Computed values

At the ωB97M-V//ωB97X-D3(BJ) level, the gas-phase dissociation MoCl(OMe)⁻ → Mo(OMe)⁻ + Cl (remark: not checked against measurements) shows a dissociation energy at 0 K of 5.01 eV.
According to ωB97M-V//ωB97X-D3(BJ), gas-phase Cr–I bond cleavage in CrI⁻ yielding Cr⁻ + I (remark: not checked against measurements; includes a large, rough spin-orbit shift; a ground state's spin is unsure) has a dissociation energy at 0 K of 3.36 eV.
According to ωB97M-V//ωB97X-D3(BJ), the gas-phase dissociation PH2(iPr)⁺ → PH(iPr) + H⁺ (remark: not checked against measurements) has a dissociation energy at 0 K of 8.22 eV.
According to ωB97M-V//ωB97X-D3(BJ), the gas-phase dissociation RuCpH⁺ → RuCp⁺ + H (remark: not checked against measurements) has a dissociation energy at 0 K of 1.79 eV.
According to ωB97M-V//ωB97X-D3(BJ), the gas-phase dissociation GaMe(SiMe3)⁺ → GaMe⁺ + SiMe3 (remark: not checked against measurements) has a dissociation energy at 0 K of 3.63 eV.
At the ωB97M-V//ωB97X-D3(BJ) level, the gas-phase dissociation HfClBr⁻ → HfCl⁻ + Br (remark: not checked against measurements) shows a dissociation energy at 0 K of 5.46 eV.
At the ωB97M-V//ωB97X-D3(BJ) level, the TiCl₃ + Br⁺ dissociation channel of isolated TiCl₃Br⁺ (remark: not checked against measurements; unsure, as CCSD(T) disagrees) shows a dissociation energy at 0 K of 3.80 eV.
At the ωB97M-V//ωB97X-D3(BJ) level, NiHBr⁺(g) dissociating from its rearranged geometry to NiBr(g) and H⁺(g) (remark: not checked against measurements) shows a dissociation energy at 0 K of 7.55 eV.
At the ωB97M-V//ωB97X-D3(BJ) level, the unimolecular dissociation pathway TiCl₂(OH)₂⁻ → OH⁻ + TiCl₂(OH) in vacuum (remark: not checked against measurements) shows a dissociation energy at 0 K of 4.52 eV.
At the ωB97M-V//ωB97X-D3(BJ) level, the dissociation of gas-phase InHCl⁺ into InH⁺ and Cl (remark: not checked against measurements) shows a dissociation energy at 0 K of 3.38 eV.
According to ωB97M-V//ωB97X-D3(BJ), the gas-phase dissociation As(CF3)2⁻ → As(CF3) + CF3⁻ (remark: not checked against measurements) has a dissociation energy at 0 K of 3.29 eV.
At the ωB97M-V//ωB97X-D3(BJ) level, the gas-phase formation of H⁻ and AlH(OH₂) from the loosely held adduct AlH₂(OH₂)⁻ (remark: not checked against measurements; a structure keeps a stray imaginary mode) shows a dissociation energy at 0 K of 2.39 eV.
At the ωB97M-V//ωB97X-D3(BJ) level, the gas-phase dissociation SiMeI3⁺ (rearranged) → SiMeI2 + I⁺ (remark: not checked against measurements) shows a dissociation energy at 0 K of 4.34 eV.
According to ωB97M-V//ωB97X-D3(BJ), the gas-phase dissociation SiF2(NMe2)⁺ → SiF2 + NMe2⁺ (remark: not checked against measurements; a ground state's spin is unsure; the ion is taken intact, though it has a lower isomer) has a dissociation energy at 0 K of 3.67 eV.
At the ωB97M-V//ωB97X-D3(BJ) level, the gas-phase dissociation GaH3(NHMe2)⁻ (in loosely held pieces) → GaH3⁻ + HNMe2 (remark: not checked against measurements; the ion is at best metastable; a dipole-bound anion wouldn't show in this basis) shows a dissociation energy at 0 K of 0.30 eV.
According to ωB97M-V//ωB97X-D3(BJ), the gas-phase dissociation ZrClBr2⁺ → ZrClBr + Br⁺ (remark: not checked against measurements) has a dissociation energy at 0 K of 8.41 eV.
According to ωB97M-V//ωB97X-D3(BJ), the gas-phase dissociation AlMe2(CH2Ph)⁺ → AlMe2 + CH2Ph⁺ (remark: not checked against measurements) has a dissociation energy at 0 K of 2.78 eV.
According to ωB97M-V//ωB97X-D3(BJ), the fragmentation of gas-phase CoI(CO)₂⁺ to CO⁺ and neutral CoI(CO) (remark: not checked against measurements; a ground state's spin is unsure) has a dissociation energy at 0 K of 6.67 eV.
At the ωB97M-V//ωB97X-D3(BJ) level, the gas-phase dissociation CH2Cl⁺ → CHCl⁺ + H (remark: not checked against measurements) shows a dissociation energy at 0 K of 4.77 eV.
According to ωB97M-V//ωB97X-D3(BJ), the gas-phase dissociation InMe(NiPr2)⁻ → In(NiPr2)⁻ + CH3 (remark: not checked against measurements) has a dissociation energy at 0 K of 2.32 eV.
According to ωB97M-V//ωB97X-D3(BJ), the gas-phase dissociation ZrMeF3⁺ → ZrF3 + CH3⁺ (remark: not checked against measurements) has a dissociation energy at 0 K of 3.15 eV.
According to ωB97M-V//ωB97X-D3(BJ), the gas-phase dissociation Si(CF3)F⁻ → Si(CF3)⁻ + F (remark: not checked against measurements) has a dissociation energy at 0 K of 5.85 eV.
At the ωB97M-V//ωB97X-D3(BJ) level, the unimolecular decomposition SbCl₂Br⁻ → Cl + SbClBr⁻ in vacuum (remark: not checked against measurements; a ground state's spin is unsure) shows a dissociation energy at 0 K of 3.36 eV.
At the ωB97M-V//ωB97X-D3(BJ) level, the gas-phase dissociation V(NEtMe)2⁻ → V(NEtMe) + NEtMe⁻ (remark: not checked against measurements) shows a dissociation energy at 0 K of 2.95 eV.